- non-crystalline In2O3, O atom (bonded to 3 In at 2.04 to 2.10 Å) (the 2nd highest in coupling of 3 such), defect-free, quenched sample 1: LAK on r2SCAN geometries (remark: such values missed their lab check; a learned potential made the glass) ¹⁷O quadrupolar coupling constant C_Q 3.42 MHz
- the gas-phase reaction WOCl3 → WCl3 + O: rev-vdW-DF2//PBE0-D3(BJ) (remark: not checked against measurements) ΔH_r(T = 298 K) 735.7 kJ/mol
- Si(100)-(2×1):Cl with Cl–Si–Si–Cl dimers, surface Si atom (bonded to 3 Si, and to I of the adsorbate; 1.9 Å below the adsorbate-free surface's top heavy atom) beside reacted SiH2I2 (split into ClH2ISi (with Cl from the slab, with no bond to the surface) and I (on Si)), coverage 0.85 per nm²: PBEsol ΔSCF on r2SCAN+rVV10 geometries (remark: its lab check passed, but had no case like this; other products may be lower) Si 2p3/2 core-electron binding energy (CEBE) from the adsorbate-free substrate's vacuum level on a scale anchored to one measured line 105.55 eV, Si 2p3/2 core-level shift with respect to the substrate line 0.54 eV
- O-deficient t-Hf0.5Zr0.5O2 (P42/nmc) with 6.25% of O sites vacant and uncompensated, stress-free, one quasi-random Hf16Zr16O60 cell: PBEsol (remark: the same calculation in r2SCAN+rVV10 missed its lab check) ε_r^S (static, mean) 68.2, smallest principal component of the clamped static dielectric tensor 20.2, intermediate principal clamped static permittivity ε^S 77.4, largest eigenvalue of the static dielectric tensor at fixed strain 107.2
- fluorine-passivated α-Al2O3(0001) with 15.3 fluorine atoms per nm², ligand transfer F* + AlCl3 → Cl* + AlFCl2, which hands Cl to a top Al atom (originally bonded to 3 O and 3 F), 1.37 nm² cell: rev-vdW-DF2//r2SCAN+rVV10 (remark: not checked against measurements; a surface atom is also pulled from its site) energy of the adsorbed products relative to the separated reactants, before desorption 0.76 eV
- 4H-silicon carbide, (C_{Si}–V_{Si}) defect complex, 4H polytype, charge -2, spin 1, on the hexagonal site of Si and the quasi-cubic site of Si, about C1 symmetry, nucleus: Si with 4 C at 1.82 to 1.91 Å, 3.78 Å from the atom with the most spin: HSE06 local spin population from Voronoi analysis 0.006 electrons, l = 0 projected spin population in the atom's PAW sphere -0.003 electrons, atomic p spin population ρ_p (PAW sphere) -0.006 electrons, d-orbital spin population in the atom's PAW sphere 0.010 electrons
- bare, unpassivated amorphous InGaZnO4, surface Ga atom (bonded to 4 O, and to O of the adsorbate; 1.9 Å below the adsorbate-free surface's top heavy atom) beside intact adsorbed Si(OEt)4, coverage 0.86 per nm²: PBEsol ΔSCF on r2SCAN+rVV10 geometries (remark: its lab check passed, but had no case like this; one small patch, and a learned potential made the glass; its calibration, in a metal, may not carry over; at best metastable, as a reacted form is lower) Ga 2p3/2 core-electron binding energy (CEBE) from the adsorbate-free substrate's vacuum level on a scale anchored to one measured line 1123.01 eV
- the gas-phase reaction Cr(C2Me2)(CO)5 → Cr(CO)5 + butyne, C2Me2: 2-butyne, butyne: 2-butyne: ωB97M(2)//PBE0-D3(BJ) (remark: this method missed its lab check) bond dissociation enthalpy at 298 K 119.5 kJ/mol
- gaseous NiMe, name: methylnickel: r2SCAN-D4//ωB97X-D3(BJ) (remark: not checked against measurements) ionisation energy (vertical) 8.03 eV, adiabatic ionization energy 7.98 eV, vertical EA 0.55 eV
- rutile TiO2 with 1 Ti replaced by Al and 1 interstitial lithium in a supercell of 8 formula units, lowest arrangement found, stress-free, space group P1, the ideal rutile cell's axes a ≤ b: PBEsol on r2SCAN+rVV10 geometries (remark: not checked against measurements) a-axis Born effective charge averaged over the Ti atoms 5.50 e, average Born effective charge of Ti along the b axis 5.78 e, mean Born effective charge Z*_cc of Ti 6.91 e, a-axis Born effective charge averaged over the Al atoms 3.46 e, average Born effective charge of Al along the b axis 3.49 e, mean Born effective charge Z*_cc of Al 4.11 e
- Zr6PtSb2 (zirconium platinum antimonide) (space group P-62m), r2SCAN structure: LAK + Boltzmann transport with a constant mean free path (remark: the same calculation in r2SCAN missed its lab check; so anisotropic that a polycrystal's value can lie far from the mean) ordinary R_H (B ∥ a, B → 0, 295 K) -0.526 ×10⁻¹⁰ m³/C, 295 K low-field ordinary Hall coefficient (B along c, electrons negative, holes positive) 33.1 ×10⁻¹⁰ m³/C, ordinary R_H at 295 K (low-field limit, directional average, negative if electron-like) 10.7 ×10⁻¹⁰ m³/C
- decomposition of chemisorbed or physisorbed HCO to surface-bound CO and H on N/Ti-terminated TiN(100): harmonic transition-state theory on RPBE//rev-vdW-DF2 log10(k_1/s⁻¹), forward step, T = 200 °C 12.1, log10(k_1/s⁻¹), forward step, T = 300 °C 12.5, log10(k_1/s⁻¹), forward step, T = 400 °C 12.8, log10 of the reverse rate coefficient in s⁻¹ per surface site at 300 °C, for unit coverages of the reacting species 10.0
- atomic Cl adsorbed on bare α-MoO3(010), coverage 0.77 per nm²: RPBE-D3//r2SCAN+rVV10 (remark: not checked against measurements) adsorption energy, negative when adsorption is favourable -0.14 eV, adsorption energy relative to ½ Cl2 1.16 eV
- gas-phase DEA reaction ZrF2Cl2 + e⁻ → ZrFCl2⁻ + F: r2SCAN-D4//ωB97X-D3(BJ) (remark: not checked against measurements; a ground state's spin is unsure) 0 K thermochemical limit for the reaction 5.54 eV
- the gas-phase ligand exchange Al(CH3)2Cl + AlI3 → Al(CH3)2I + AlClI2: PBE0-D3(BJ)//ωB97X-D3(BJ) (remark: not checked against measurements) ΔH_r(T = 298 K) 3.7 kJ/mol
- gas-phase reaction of PtCl2(CO) with SiH4 giving the oxidative-addition product PtH(SiH3)Cl2(CO): ωB97X-D3(BJ) (remark: a species has a lower, rearranged form; the bond is only partly broken in the product) entropy change of the reaction at 298 K and 1 bar -140.2 J/(mol K), ΣZPE(products) − ΣZPE(reactants) 10.3 kJ/mol